Computed values

Formula  System  Theory  Remark  Result
Er3Si5(11-21)/Si(001) junction with Pt replacing Er at the interface  0.42×10¹⁴ per cm²  r2SCAN  another sort of site lies lower; an idealized interface; this method failed its lab check  E_seg (relative to bulk Er3Si5) -0.44 eV; ΔφBn, doped minus clean interface 0.03 eV
film of cubic TaC(100) on HfO2(010) [Pbca]  -  r2SCAN+rVV10  -  closest atomic contact across the interface 2.04 angstrom; potential step due to the interface dipole -1.52 eV
film of tetragonal Pb2ZrTiO6(110) [perovskite (100)] on tetragonal ZrO2(001)  -  r2SCAN+rVV10  -  work of separation per unit area 1.54 J/m^2; closest atomic contact across the interface 1.94 angstrom; potential step due to the interface dipole -1.24 eV
interface between PdSi and 6H-SiC(000-1)  -  r2SCAN with HSE06 band edges  this method failed its lab check  n-type Schottky barrier 1.48 eV; p-type Schottky barrier 1.43 eV
Pd(001)–Ti-ended PbTiO3(100) interface  -  r2SCAN+rVV10  -  interface spacing 2.07 angstrom
Ni3Lu on amorphous HfO2  -  r2SCAN  a learned potential made the glass; this method failed a lab check: effective work function on HfO₂  Φm,eff 3.759 eV
tetragonal AlInP2(100) [zincblende (110)]/tetragonal InGaP2(100) [zincblende (110)]  -  HSE06  not checked against measurements  valence-band edge of AlInP2 above that of InGaP2 -0.25 eV; conduction-band edge of AlInP2 above that of InGaP2 0.14 eV
Al3Sc(111) on B-ended ZrB2(0001) (aluminium diboride structure)  -  r2SCAN+rVV10  -  interface separation energy 3.92 J/m^2; work of adhesion (capped at twice the metal surface energy) 3.00 J/m^2; contact angle 0 °; interface spacing 1.89 angstrom
film of orthorhombic Ni2Ge(001) on monoclinic InTaO4(110)  -  r2SCAN+rVV10  this method failed a lab check: work of separation  work of separation per unit area 1.85 J/m^2
interface between Mg2Cu and SiGe(001)  -  r2SCAN  -  interface energy 0.51 J/m^2
P4/mmm TaRu(111) on P21/c ZrO2(111)  -  r2SCAN+rVV10  this method failed a lab check: work of separation  work of separation per unit area 2.45 J/m^2
largely disordered Ni3Hf gate on HfO2, with 4.5 interfacial O atoms per nm²  -  r2SCAN with HSE06 band edges  a learned potential made the glass; doubtful  p-type Schottky barrier 3.921 eV
film of tetragonal MgF2(100) on tetragonal BaZrN2(001)  -  r2SCAN+rVV10  -  work of separation per unit area 0.30 J/m^2; closest atomic contact across the interface 3.04 angstrom; potential step due to the interface dipole 0.34 eV
interface between MgY and Si(110)  -  r2SCAN with HSE06 band edges  this method failed its lab check  n-type Schottky barrier 0.43 eV; p-type Schottky barrier 0.69 eV
V3Pd on InGaAs2(001)  -  r2SCAN  -  interface energy 0.43 J/m^2
film of hexagonal Tm(10-10) on orthorhombic GeS(100)  -  r2SCAN+rVV10  this method failed a lab check: work of separation  work of separation per unit area 2.40 J/m^2